DFT results

BeZn3S4 (Amm2)
functional: HSE06 hybrid DFT
computed E_gap: 3.90 eV